DFT results

Crystal & System & Theory & Remark & Result \\
\hline
a 4-atom In cluster on bare WC(0001), ending in W & lowest form found, unreacted with the surface & RPBE & the same calculation in r2SCAN+rVV10 missed its lab check; a larger cell may hold a lower, longer shape & binding energy per atom relative to isolated adatoms (positive = bound) 0.27 eV; dissociation energy for loss of one atom as an isolated adatom 0.40 eV; per-atom atomisation energy of the adsorbed cluster into gas-phase atoms, leaving the clean slab 2.57 eV; energy to split into supported clusters of 2 and 2 atoms 0.64 eV \\
Re_2 on 2D hexagonal BN (monolayer) & lowest total energy among the structures sampled, no cluster-surface reaction & r²SCAN+rVV10 & this method missed its lab check & binding energy per atom relative to isolated adatoms (positive = bound) 1.84 eV; dissociation energy for loss of one atom as an isolated adatom 3.68 eV; ΔE per atom relative to bulk metal 5.90 eV; per-atom atomisation energy of the adsorbed cluster into gas-phase atoms, leaving the clean slab 2.06 eV \\
Pd_5 cluster on uncovered β-Si$_3$N$_4$(0001) & lowest total energy among the structures sampled, no cluster-surface reaction & PBEsol & the same calculation in r2SCAN+rVV10 missed its lab check; the surface is metastable, as it has a lower form & binding energy per atom relative to isolated adatoms (positive = bound) -0.21 eV; dissociation energy for loss of one atom as an isolated adatom -0.32 eV; ΔE per atom relative to bulk metal 0.13 eV; per-atom atomisation energy of the adsorbed cluster into gas-phase atoms, leaving the clean slab 4.31 eV; energy to split into supported clusters of 3 and 2 atoms -0.66 eV \\
a 4-atom W cluster on bare monoclinic ZrO2(-111) & lowest form found, unreacted with the surface & r²SCAN+rVV10 & this method missed its lab check; rests on an intact structure that is metastable against reacting with the surface & binding energy per atom relative to isolated adatoms (positive = bound) 2.69 eV; dissociation energy for loss of one atom as an isolated adatom 4.14 eV; energy to split into supported clusters of 2 and 2 atoms 4.82 eV \\
In_6 cluster on uncovered β-Mo$_2$N(001) & lowest total energy among the structures sampled, no cluster-surface reaction & RPBE & the same calculation in r2SCAN+rVV10 missed its lab check; a larger cell may hold a lower, longer shape & binding energy per atom relative to isolated adatoms (positive = bound) 0.12 eV; dissociation energy for loss of one atom as an isolated adatom 0.12 eV; per-atom atomisation energy of the adsorbed cluster into gas-phase atoms, leaving the clean slab 2.30 eV; energy to split into supported clusters of 4 and 2 atoms 0.24 eV; energy to split into supported clusters of 3 and 3 atoms 0.14 eV \\
Fe2 cluster on H-terminated Si(111) (one H per top Si atom) & lowest-energy structure found, surface reactions included & HSE06+D3(BJ)//r²SCAN+rVV10 & the same calculation in r2SCAN+rVV10 missed its lab check; an atom lies within the surface; the lowest form lies wholly beneath the top layer; it reacts with the surface, and a lower structure may well be missing & binding energy per atom relative to isolated adatoms (positive = bound) 0.09 eV; per-atom atomisation energy of the adsorbed cluster into gas-phase atoms, leaving the clean slab 2.18 eV \\
a 5-atom Fe cluster on TiN(111), with a full layer of NH in the places of the next N & lowest form found, unreacted with the surface & r²SCAN+rVV10 & this method missed its lab check; rests on an intact structure that is metastable against reacting with the surface; its magnetic state differs between methods; an idealized termination & binding energy per atom relative to isolated adatoms (positive = bound) 0.11 eV; dissociation energy for loss of one atom as an isolated adatom -0.22 eV; ΔE per atom relative to bulk metal 1.90 eV; per-atom atomisation energy of the adsorbed cluster into gas-phase atoms, leaving the clean slab 2.98 eV; energy to split into supported clusters of 3 and 2 atoms 0.05 eV \\
monolayer MoSe$_2$ with an adsorbed Al_6 cluster & lowest total energy among the structures sampled, no cluster-surface reaction & r²SCAN+rVV10 & this method missed its lab check & binding energy per atom relative to isolated adatoms (positive = bound) 0.99 eV; dissociation energy for loss of one atom as an isolated adatom 2.00 eV; ΔE per atom relative to bulk metal 1.36 eV; per-atom atomisation energy of the adsorbed cluster into gas-phase atoms, leaving the clean slab 2.38 eV; energy to split into supported clusters of 4 and 2 atoms 2.68 eV; energy to split into supported clusters of 3 and 3 atoms 3.17 eV \\
clean MgO(100) surface with an adsorbed Mg_6 cluster & lowest total energy among the structures sampled, no cluster-surface reaction & r²SCAN+rVV10 & this method missed its lab check; a larger cell may hold a lower, longer shape & binding energy per atom relative to isolated adatoms (positive = bound) 0.38 eV; dissociation energy for loss of one atom as an isolated adatom 0.88 eV; ΔE per atom relative to bulk metal 0.89 eV; per-atom atomisation energy of the adsorbed cluster into gas-phase atoms, leaving the clean slab 0.93 eV; energy to split into supported clusters of 4 and 2 atoms 1.19 eV; energy to split into supported clusters of 3 and 3 atoms 1.40 eV \\
clean GaN(10$\bar{1}$0) surface with an adsorbed Al_6 cluster & lowest total energy among the structures sampled, no cluster-surface reaction & PBEsol & the same calculation in r2SCAN+rVV10 missed its lab check; the intact adatom is only metastable; a larger cell may hold a lower, longer shape; the flat form isn't level & binding energy per atom relative to isolated adatoms (positive = bound) 0.78 eV; dissociation energy for loss of one atom as an isolated adatom 0.95 eV \\
clean TaC(100) surface with an adsorbed Pd_2 cluster & lowest total energy among the structures sampled, no cluster-surface reaction & PBEsol & the same calculation in r2SCAN+rVV10 missed its lab check & binding energy per atom relative to isolated adatoms (positive = bound) 0.31 eV; dissociation energy for loss of one atom as an isolated adatom 0.62 eV; ΔE per atom relative to bulk metal 0.42 eV; per-atom atomisation energy of the adsorbed cluster into gas-phase atoms, leaving the clean slab 4.02 eV \\
monolayer MoTe$_2$ with an adsorbed Re_4 cluster & lowest total energy among the structures sampled, no cluster-surface reaction & PBEsol & the same calculation in r2SCAN+rVV10 missed its lab check; an atom lies within the surface; includes the cost of raising sunken adatoms to the surface; rests on an intact structure that is metastable against reacting with the surface & binding energy per atom relative to isolated adatoms (positive = bound) -0.26 eV; dissociation energy for loss of one atom as an isolated adatom 1.43 eV \\
cluster of 6 Mn atoms on Ag(111) & lowest total energy among the structures sampled, no cluster-surface reaction & r²SCAN+rVV10 & this method missed its lab check & binding energy per atom relative to isolated adatoms (positive = bound) 0.52 eV; dissociation energy for loss of one atom as an isolated adatom 0.71 eV; per-atom atomisation energy of the adsorbed cluster into gas-phase atoms, leaving the clean slab 2.53 eV; energy to split into supported clusters of 4 and 2 atoms 1.23 eV; energy to split into supported clusters of 3 and 3 atoms 1.08 eV \\
supported Nb_6 cluster on the θ-TaN(0001) surface with a complete NH layer in the next N positions & lowest total energy among the structures sampled, no cluster-surface reaction & r²SCAN+rVV10 & this method missed its lab check; a larger cell may hold a lower, longer shape; rests on an intact structure that is metastable against reacting with the surface; the program warned about an electronic state; the slab's magnetism may be an artefact; a cluster came too near its periodic image; an idealized termination & binding energy per atom relative to isolated adatoms (positive = bound) -0.27 eV; ΔE per atom relative to bulk metal 1.91 eV; per-atom atomisation energy of the adsorbed cluster into gas-phase atoms, leaving the clean slab 4.85 eV; energy to split into supported clusters of 4 and 2 atoms -0.18 eV; energy to split into supported clusters of 3 and 3 atoms 1.48 eV \\
cluster of 6 Zn atoms on a 4H-SiC(0001) surface whose top-layer Si atoms are each terminated by a single H & lowest total energy among the structures sampled, no cluster-surface reaction & HSE06+D3(BJ)//r²SCAN+rVV10 & the same calculation in r2SCAN+rVV10 missed its lab check; a larger cell may hold a lower, longer shape & binding energy per atom relative to isolated adatoms (positive = bound) 0.17 eV; per-atom atomisation energy of the adsorbed cluster into gas-phase atoms, leaving the clean slab 0.41 eV; energy to split into supported clusters of 4 and 2 atoms 0.41 eV \\
a 2-atom Ti cluster on hydroxylated monoclinic HfO2(-111), with 2.3 terminal OH and 2.3 bridging OH per nm² & lowest form found, including any reaction with the surface & PBEsol & the same calculation in r2SCAN+rVV10 missed its lab check; may include a change of the surface itself; it reacts with the surface, and a lower structure may well be missing & binding energy per atom relative to isolated adatoms (positive = bound) 1.04 eV \\